[r²SCAN+rVV10] cadmium zinc selenide (Cd4ZnSe5) in R3m, (11-20) face: ionization potential (IP) = 5.96 eV
[r²SCAN+rVV10] LiSr3AlSb2Se2 in P21/c, (10-2) surface: ionization potential (IP) = 4.00 eV
[r2SCAN] KNa2Li6Sb3 in Immm, (101) surface: ionization potential (IP) = 2.48 eV
[r²SCAN+rVV10] GaSeI in Pca21, (010) face: ionization potential (IP) = 6.35 eV